At the optB88-vdW//rev-vdW-DF2 level, atomic I on the (100) facet of CoSi terminated by both Co and Si, precovered with 3.4 CO per square nanometre (surface cell area 1.17 nm²) (remark: the same calculation in rev-vdW-DF2 missed its lab check on clean surfaces) shows an E$_{ad}$ (negative = bound) of -2.76 eV and a change in adsorption energy relative to the clean surface (positive = weaker binding) of -0.07 eV.
At the vdW-DF2 level, the C$_{2}$H$_{6}$ adsorption complex on clean Al(111) (molecular adsorption, coverage 0.91 nm⁻²) (remark: the same calculation in r2SCAN+rVV10 missed its lab check) shows an energy of adsorption, negative when adsorption is favorable of -0.20 eV.
At the r²SCAN+rVV10//rev-vdW-DF2 level, an additional CH$_{3}$ adsorbed on Al/Co-terminated CoAl(110) precovered with 7.7 CH$_{3}$ per square nanometre (surface cell area 0.91 nm²) (remark: the same calculation in rev-vdW-DF2 missed its lab check on clean surfaces; the energy of spin polarization is rev-vdW-DF2's; the program warned about an electronic state; the slab's lower magnetic state isn't used) shows an E$_{ad}$ (negative = bound) of -1.17 eV and a change in adsorption energy relative to the clean surface (positive = weaker binding) of 1.15 eV.
According to rev-vdW-DF2, HCOOH(ads) on Ru(10$\bar{1}$5) with an initial EtCp coverage of 1.8 per nm² (surface cell area 1.69 nm²) (remark: this method missed its lab check on clean surfaces; an adsorbed state may be short-lived) has an E$_{ad}$ (negative = bound) of -1.32 eV.
At the r²SCAN+rVV10//rev-vdW-DF2 level, SiCl$_{4}$(ads) on Si-terminated t-WSi$_{2}$(112) (F precoverage = 14.5 nm⁻²) (surface cell area 1.24 nm²) (remark: the same calculation in rev-vdW-DF2 missed its lab check on clean surfaces; the surface itself rearranges; the layer rearranges into a lower form than its reference; the layer has a lower arrangement that the search missed; may include a further rebuilding of the surface) shows an E$_{ad}$ (negative = bound) of -0.40 eV and a change in adsorption energy relative to the clean surface (positive = weaker binding) of 0.02 eV.
At the optB88-vdW//rev-vdW-DF2 level, Si3H8 adsorbed on Si-terminated Mo3Si(110) precovered with 5.9 I per nm² (1.35 nm² cell) (remark: the same calculation in rev-vdW-DF2 missed its lab check on clean surfaces; it may split as it lands) shows an E$_{ad}$ (negative = bound) of -0.50 eV.
At the RPBE//rev-vdW-DF2 level, an AlH(CH$_{3}$)$_{2}$ adsorbate on Al-terminated RuAl(100) bearing 5.6 Cl atoms nm⁻² (surface cell area 1.07 nm²) (remark: the same calculation in rev-vdW-DF2 missed its lab check on clean surfaces; the search may have missed a lower arrangement of the layer) shows an E$_{ad}$ (negative = bound) of -1.01 eV and a change in adsorption energy relative to the clean surface (positive = weaker binding) of 0.27 eV.
At the RPBE//rev-vdW-DF2 level, HF adsorbed on Ru/Si-terminated CsCl-type RuSi(110) precovered with 12.3 F per nm² (0.97 nm² cell) (remark: the same calculation in rev-vdW-DF2 missed its lab check on clean surfaces; the surface itself rearranges; the layer rearranges into a lower form than its reference; the layer has a lower arrangement that the search missed; may include a further rebuilding of the surface) shows an E$_{ad}$ (negative = bound) of 0.25 eV and a change in adsorption energy relative to the clean surface (positive = weaker binding) of 0.30 eV.
According to ωB97M-V//r²SCAN+rVV10, SiH3(NMe2) adsorbed on β-Si3N4(0001) with 6.0 Cl and 6.0 NH per nm² (molecular adsorption, coverage 0.67 nm⁻²) (remark: not checked against measurements) has an energy of adsorption, negative when adsorption is favorable of -0.37 eV.
At the optB88-vdW//rev-vdW-DF2 level, (CH₃)₂NNH₂* on Ir(111) bearing 2.5 pre-adsorbed N,N′-dimethylacetamidinate (Me-amd) ligands per nm² (1.61 nm² cell, Me-amd: N,N'-dimethylacetamidinate) (remark: the same calculation in rev-vdW-DF2 missed its lab check on clean surfaces) shows an E$_{ad}$ (negative = bound) of -1.13 eV.
According to RPBE-D3//r²SCAN+rVV10, SiH2(NEt2)2 adsorbed on bare GaN(10-10) (molecular adsorption, coverage 0.55 nm⁻²) (remark: not checked against measurements; partly dissociated, with a bond stretched by over 18%) has an energy of adsorption, negative when adsorption is favorable of -3.36 eV.
According to RPBE-D3//r²SCAN+rVV10, MeOH adsorbed on hydroxylated monoclinic ZrO2(001), with 7.5 bridging OH per nm² (molecular adsorption, coverage 0.93 nm⁻²) (remark: not checked against measurements) has an energy of adsorption, negative when adsorption is favorable of -0.81 eV.
At the r²SCAN+rVV10 level, GaMe3 adsorbed on Ge(100)-(2×1), with one SH and one H on each dimer, and every SH on the same side of the row (molecular adsorption, coverage 0.78 nm⁻²) (remark: not checked against measurements; at best metastable, as a reacted form is lower in r2SCAN+rVV10) shows an energy of adsorption, negative when adsorption is favorable of -0.64 eV.
According to r²SCAN+rVV10//rev-vdW-DF2, a Nb(CH$_{3}$)$_{3}$Cl$_{2}$ adsorbate on Si-terminated NbSi$_{2}$(10$\bar{1}$2) bearing 16.9 Nb atoms nm⁻² (surface cell area 1.53 nm²) (remark: the same calculation in rev-vdW-DF2 missed its lab check on clean surfaces; the surface itself rearranges; the layer rearranges into a lower form than its reference; an adsorbed state may be short-lived; it may split as it lands; the layer is metastable) has an E$_{ad}$ (negative = bound) of -5.35 eV and a change in adsorption energy relative to the clean surface (positive = weaker binding) of -3.67 eV.
At the r²SCAN+rVV10 level, C$_{2}$H$_{4}$ on anatase TiO$_{2}$(101) fluorinated to 5.2 nm⁻² terminal F plus 5.2 nm⁻² bridging F (molecular adsorption, coverage 0.86 nm⁻²) (remark: not checked against measurements) shows an energy of adsorption, negative when adsorption is favorable of -0.23 eV.
At the RPBE//rev-vdW-DF2 level, AlI$_{3}$* on Al-terminated θ-CuAl$_{2}$(001) with 2.2 dmap/nm² (1.83 nm² cell, dmap: 1-dimethylamino-2-propoxide) (remark: the same calculation in rev-vdW-DF2 missed its lab check on clean surfaces; the surface itself rearranges) shows an E$_{ad}$ (negative = bound) of -0.22 eV.
According to rev-vdW-DF2, H$_{2}$O adsorbed on F-precovered Mo(321) with 10.8 F atoms per nm² (surface cell area 1.11 nm²) (remark: this method missed its lab check on clean surfaces) has an E$_{ad}$ (negative = bound) of -0.44 eV.
At the rev-vdW-DF2 level, aniline adsorbed on clean TaC(100) (molecular adsorption, coverage 0.78 nm⁻²) (remark: the same calculation in r2SCAN+rVV10 missed its lab check) shows an energy of adsorption, negative when adsorption is favorable of -1.39 eV.
According to r²SCAN+rVV10, Si$_{2}$H$_{6}$ on hydroxylated β-Ga$_{2}$O$_{3}$(010) (5.8 terminal and 5.8 bridging OH per nm²) (molecular adsorption, coverage 0.73 nm⁻²) (remark: not checked against measurements) has an energy of adsorption, negative when adsorption is favorable of -0.50 eV.
At the rev-vdW-DF2 level, Al(MeCp)I2 adsorbed on Al-terminated D023-ZrAl3(110) (remark: this method missed its lab check; some starts fell apart, so it may be short-lived) shows an E$_{ad}$ (negative = bound) of -2.51 eV and a formation energy relative to Al(s), CH$_{4}$(g), HI(g) and H$_{2}$(g) of 1.82 eV.
According to r²SCAN+rVV10, Ta(NtBu)(NEt2)3 adsorbed on Si(111), with one Cl on each top Si atom (molecular adsorption, coverage 0.65 nm⁻²) (remark: not checked against measurements; the gap nearly closes, so it's sensitive to the cell and method) has an energy of adsorption, negative when adsorption is favorable of -0.79 eV.
At the vdW-DF2 level, the PH$_{3}$ adsorption complex on clean Au(111) (molecular adsorption, coverage 0.86 nm⁻²) (remark: the same calculation in r2SCAN+rVV10 missed its lab check; the real surface's reconstruction is left out) shows an energy of adsorption, negative when adsorption is favorable of -0.52 eV.
According to r²SCAN+rVV10, adsorption of H$_{2}$ on bare hexagonal La$_{2}$O$_{3}$(0001) (molecular adsorption, coverage 0.83 nm⁻²) has an energy of adsorption, negative when adsorption is favorable of -0.10 eV.
At the RPBE-D3//r²SCAN+rVV10 level, Zr(NEtMe)4 adsorbed on fluorinated bixbyite In2O3(111), with 3.4 bridging F per nm² (coverage 0.56 per nm², intact) (remark: not checked against measurements; a bond of the surface opens) shows an energy of adsorption, negative when adsorption is favorable of -1.97 eV.
At the optB88-vdW//rev-vdW-DF2 level, a Ni(CH$_{2}$CHCH$_{2}$)$_{2}$ adsorbate on Si-terminated NiSi$_{2}$(111) bearing 7.8 H atoms nm⁻² (surface cell area 1.15 nm²) (remark: the same calculation in rev-vdW-DF2 missed its lab check on clean surfaces; the layer rearranges into a higher form than its reference, and a lower one may exist) shows an E$_{ad}$ (negative = bound) of -1.53 eV and a change in adsorption energy relative to the clean surface (positive = weaker binding) of 1.46 eV.
According to r²SCAN+rVV10//rev-vdW-DF2, RhCl(PF₃)₂ adsorbed on Al-precovered Rh(211) with 5.6 Al atoms per nm² (1.78 nm² cell) (remark: the same calculation in rev-vdW-DF2 missed its lab check on clean surfaces; an adsorbed state may be short-lived; it may split as it lands; the slab's lower magnetic state isn't used) has an E$_{ad}$ (negative = bound) of -4.27 eV.
At the rev-vdW-DF2 level, Co(acac)3 adsorbed on Si-terminated CoSi2(111) precovered with 2.0 acac per nm² (1.49 nm² cell, acac: acetylacetonate) (remark: this method missed its lab check on clean surfaces) shows an E$_{ad}$ (negative = bound) of -0.92 eV.
At the RPBE//rev-vdW-DF2 level, CH$_{3}$CHCH$_{2}$ adsorbed on the TiSi$_{2}$ (131) facet terminated by silicon and titanium (C54 structure, a axis shortest, c axis longest) (remark: the same calculation in rev-vdW-DF2 missed its lab check) shows an E$_{ad}$ (negative = bound) of -0.44 eV and a formation energy referenced to gas-phase CH$_{4}$ and H$_{2}$ of 2.60 eV.
At the rev-vdW-DF2//r²SCAN+rVV10 level, ZnEt2 adsorbed on zinc-blende ZnS(110), with one H2S for each top Zn, a third of them split into SH and H (coverage 0.82 per nm², intact) (remark: not checked against measurements) shows an energy of adsorption, negative when adsorption is favorable of -0.58 eV.
At the optB88-vdW//rev-vdW-DF2 level, Ni(EtCp)2 adsorbed on Ni/Si-terminated NiSi(111) precovered with 2.6 H per nm² (surface cell area 1.54 nm²) (remark: the same calculation in rev-vdW-DF2 missed its lab check on clean surfaces) shows an E$_{ad}$ (negative = bound) of -1.87 eV and a change in adsorption energy relative to the clean surface (positive = weaker binding) of 0.35 eV.
According to rev-vdW-DF2//r²SCAN+rVV10, CH4 adsorbed on bare amorphous Al2O3 (coverage 0.90 per nm², intact) (remark: not checked against measurements; one small patch, and a learned potential made the glass) has an energy of adsorption, negative when adsorption is favorable of -0.22 eV.
According to optB88-vdW//rev-vdW-DF2, a CH$_{3}$ adsorbate on Al-terminated Al$_{3}$Ti(110) bearing 12.1 C atoms nm⁻² (surface cell area 1.4 nm²) (remark: the same calculation in rev-vdW-DF2 missed its lab check on clean surfaces; the surface itself rearranges; the layer rearranges into a lower form than its reference; the search may have missed a lower arrangement of the layer; may include a further rebuilding of the surface) has an E$_{ad}$ (negative = bound) of -2.48 eV and a change in adsorption energy relative to the clean surface (positive = weaker binding) of -0.53 eV.